Compound; Space group; System; Functional; Remark; Result
Si4O5N2 with an amorphous structure; -; reaction Si-N + NH3 → Si-NH2 + H-N of one molecule with one Si-N bond, one typical site, r(Si–N) = 1.76 Å, CN of attacked Si = 3 O + 1 N, CN of leaving N = 3 Si, θ(Si–N–Si) = 111°, 119° from the reacting bond; PBE0-D3(BJ) on r2SCAN+rVV10 geometries; "a learned potential made the glass; a higher saddle may lie on the way"; calculated electronic gap of the cell at k = 0 in the transition state (TS) 5.79 eV
O adatom on the mixed Co/Si-terminated CoSi(100) surface; -; O at its most stable site, 1.3 atoms/nm²; rev-vdW-DF2; "this method missed its lab check on pure metals; the clean slab may be magnetic"; oxygen chemisorption energy (gas reference: H2O minus H2, exothermic negative) -0.49 eV
tantalum (Ta); Im-3m; tensile axis ∥ [100], all other σij = 0; r²SCAN; -; initial modulus of elasticity 139 GPa
amorphous In-Ga-Zn oxide (In:Ga:Zn = 4:1:1); -; "In atom (bonded to 6 O; to 5 O without the defect; 2.73 Å from the defect) at an O vacancy holding two H (charge +2; as one H on metal and a hydroxyl; the missing O was bonded to 4 In; nearest metals In at 2.1 Å, In at 2.2 Å, In at 2.3 Å, In at 2.7 Å and In at 3.6 Å)"; r²SCAN; "such values missed their lab check, which had only other elements; a learned potential made the glass; includes a lasting rearrangement of the glass"; "quadrupole coupling constant C_Q of ¹¹⁵In 332 MHz; EFG asymmetry parameter η 0.66"
amorphous In-Ga-Zn-O (In:Ga:Zn = 4:2:3); -; "O atom (bonded to 2 In, 1 Ga and 1 Zn; 3.21 Å from the defect) at an O vacancy holding one H (charge -1; as H on metal; the missing O was bonded to 3 In; nearest metals In at 1.4 Å, In at 2.1 Å, In at 2.3 Å, Zn at 2.9 Å and Zn at 3.3 Å)"; r²SCAN; "not checked against measurements; a learned potential made the glass; it may ionize in a larger cell; metals trap two of the electrons, and in HSE06 such forms are almost never as stable as charge +1; without the cell's charged background, about 0.2 eV higher per unit of positive charge; with the core hole its sign may differ"; "initial-state O 1s core-level binding energy shift relative to the O average in the defect-free film 0.20 eV; defect-induced initial-state shift in the O 1s binding energy of the same atom -0.08 eV"
hydrogenated amorphous silicon carbonitride (SiCN:H) with 39% H (modelled as Si36N22C28H54); -; reaction Si-CH3 + HF → Si-F + CH4 of one molecule with one Si-CH3 bond, at one 1.87 Å bond picked for a low transition state, with the attacked Si bonded to 2 N and 2 C, and the leaving C to 3 H and 1 Si at angles of 110°, 111° and 113° to the bond; r2SCAN+rVV10; "barely checked against measurements; the glass is a bond-switching model; other bonds change too; probably about 0.2 eV too low, to judge by coupled cluster on molecules"; "E(TS) − E(free molecule) − E(empty glass) 1.01 eV; ΔE‡ relative to the molecule's lowest minimum beside the bond 1.79 eV"
amorphous InGaZnO4 cooled from the melt at 3 K/ps; -; "Ga atom (bonded to 4 O; 3.53 Å from the defect) at interstitial H (charge -1; as H on metal; nearest metals Zn at 1.6 Å, Zn at 1.9 Å, In at 2.5 Å, Zn at 2.7 Å and In at 2.8 Å)"; LAK on r2SCAN geometries; "such values missed their lab check; a learned potential made the glass; usually not the lowest form at this charge; includes a lasting rearrangement of the glass"; ⁷¹Ga quadrupolar coupling constant C_Q 13.7 MHz
amorphous SiO2 with 4.1 OH per nm²; -; "band of the O-H stretch of hydrogen-bonded OH bonded to Si (the 2nd highest in wavenumber of 3 such; one mode per cell) at the reacting site after the step O-H* + Hf(NEtMe)4 → O-Hf(NEtMe)3* + HNEtMe, 1.5 nm² cell"; r2SCAN+rVV10; "such values missed their lab check in r2SCAN+rVV10; one small patch, and a learned potential made the glass; the product may have lower forms; rough for a hydrogen-bonded group"; anharmonic wavenumber estimated from a Morse potential 3078 cm-1
SiMe2Cl2 adsorbed on bare Rh(111); -; molecular adsorbate, areal density 1.01 nm⁻²; rev-vdW-DF2; at best metastable, as a reacted form is lower in r2SCAN+rVV10; shortest Cl-Rh bond length between adsorbate and surface 2.64 Å
aluminum arsenide (AlAs); -; substitutional silicon on the aluminum site (Si_Al), defects of charge +1, ignoring scattering from mobile carriers; PBEsol (partly with r2SCAN force constants) + T-matrix and Boltzmann transport; "the same calculation in r2SCAN missed its lab check on dopants that give free carriers; the defect's scattering is probably a little low"; "κ_lat(300 K) at a defect concentration of 1×10¹⁷ cm⁻³ 70.5 W m-1 K-1; κL at 300 K with 1 × 10¹⁸ defects/cm³ 70.3 W m-1 K-1; phonon contribution to the thermal conductivity at 300 K with 1 × 10¹⁹ defects per cm³ 68.6 W m-1 K-1; κph (T = 300 K, N_def = 1 × 10²⁰ cm⁻³) 57.2 W m-1 K-1; lattice thermal conductivity at 300 K for a defect concentration of 1 × 10²¹ cm⁻³ 32.5 W m-1 K-1"
clean Ru(0001); -; "band of the C-H stretch of CH bonded to two C and Ru (the lower in wavenumber of 2 such; 2 modes per cell) at the reacting site after the step aniline → NHPh* + H* (aniline dissociates at a bond to H), in-plane cell area of 1.0 nm²"; rev-vdW-DF2; "not checked against measurements; the product may have lower forms"; out-of-plane IR intensity per cell 0.2 km/mol
one Fe atom on free-standing monolayer 1H-MoS2 with Re in place of one Mo; -; -; rev-vdW-DF2 on r2SCAN+rVV10 geometries; not checked against measurements; through-sheet diffusion barrier from where the atom lands 1.85 eV